Simulation summary

## clean Si(111)-2×2 with adatoms, neutral N atom on Si's site, 1.54 nm² cell
HSE06-D3(BJ)//r²SCAN+rVV10 results
remark: r2SCAN+rVV10 missed its lab check; includes a rearrangement of the surface
segregation energy from the sixth atomic layer to an adatom site, negative if favourable: -0.64 eV
E_seg, 6th atomic layer → surface-layer site below an adatom, negative if favorable: -1.22 eV
segregation energy from the sixth atomic layer to the top atomic layer (a threefold site), negative if favourable: -2.05 eV
ΔE_seg from layer 6 to layer 2, negative when the atom prefers layer 2: -1.46 eV
6th-to-3rd-layer segregation energy, negative when segregation is favoured: -0.91 eV

## adatom-reconstructed clean Si(111)-2×2, neutral S atom on Si's site, 1.54 nm² slab cell
r²SCAN+rVV10 results
remark: this method missed its lab check; includes a rearrangement of the surface; the dopant has lost some of that site's bonds
segregation energy from the sixth atomic layer to an adatom site, negative if favourable: -1.76 eV

## H-covered GaN(0001)-(2×2) surface with N adatoms, neutral P atom on N's site, 1.05 nm² slab cell
RPBE//r²SCAN+rVV10 results
remark: r2SCAN+rVV10 missed its lab check
segregation energy from the sixth atomic layer to an adatom site, negative if favourable: -2.28 eV
ΔE_seg from layer 6 to layer 2, negative when the atom prefers layer 2: -2.71 eV
energy change on moving the atom from the sixth to the fourth layer: -0.22 eV

## adatom-reconstructed clean Ge(111)-2×2, neutral Te atom on Ge's site, 1.66 nm² slab cell
HSE06-D3(BJ)//r²SCAN+rVV10 results
remark: r2SCAN+rVV10 missed its lab check; includes a rearrangement of the surface
segregation energy from the sixth atomic layer to an adatom site, negative if favourable: -2.36 eV
E_seg, 6th atomic layer → surface-layer site below an adatom, negative if favorable: -2.03 eV
segregation energy from the sixth atomic layer to the top atomic layer (a threefold site), negative if favourable: -2.03 eV
ΔE_seg from layer 6 to layer 2, negative when the atom prefers layer 2: -1.35 eV
6th-to-3rd-layer segregation energy, negative when segregation is favoured: -0.76 eV